DFT results

ZrSi2-type hafnium disilicide; DFT-r2SCAN; density: 8.02 g/cm³; energy of cohesion: 5.79 eV atom⁻¹; total density of states (TDOS) at EF: 0.21 per eV per atom [observed: density = 8030 kg/m³ (C49)]
InNa2S4Sc (space group P2/m, No. 10); DFT-r2SCAN; density: 3.36 g/cm³; energy relative to the most stable decomposition products: 18 meV per atom; energy of cohesion: 4.09 eV atom⁻¹